Formula, Case, Theory, Remark, Computed band gap (counting any defect levels) [eV]
wurtzite Al0.75Sc0.25N with Ga on 8.33% of the cation sites, "(0001) film at -1% biaxial strain, one quasi-random Al32Sc12Ga4N48 cell", DFT-LDA, the same calculation in HSE06 missed its lab check, 3.63